Calculated properties

Calculations on Ag2GaAlSe4 (I-4) with r2SCAN+rVV10 yield a highest phonon frequency of 373 cm-1, a highest longitudinal phonon frequency at gamma of 373 cm-1, a mean phonon frequency of 156 cm-1, a Debye temperature of the mean phonon frequency of 300 K, a widest phonon gap of 83 cm-1 and a zero point energy of 29.1 meV/atom.
Calculations on chalcopyrite MgGeP2 with DFT (r2SCAN) yield a Frohlich binding (hole) of 13 meV and a Frohlich binding (electron) of 12 meV.
Calculations on BiMgO3 (R3) with DFT (r2SCAN) yield a rms displacement at 298 K (Bi, c) of 0.075 Å, a rms displacement at 298 K (Bi, perpendicular to c) of 0.072 Å, a rms displacement at 298 K (Mg, c) of 0.082 Å, a rms displacement at 298 K (Mg, perpendicular to c) of 0.080 Å, a rms displacement at 298 K (O, c) of 0.091 Å and a rms displacement at 298 K (O, perpendicular to c) of 0.084 Å.
Calculations on free carriers (electrons) in K2MoO2S2 (C2/c) with r2SCAN + spin-orbit coupling yield a Seebeck coefficient at 900 K (doping 1e+18 per cm³) of -717 μV/K, a Seebeck coefficient at 900 K (doping 1e+19 per cm³) of -519 μV/K, a Seebeck coefficient at 900 K (doping 1e+20 per cm³) of -320 μV/K and a Seebeck coefficient at 900 K (doping 1e+21 per cm³) of -122 μV/K.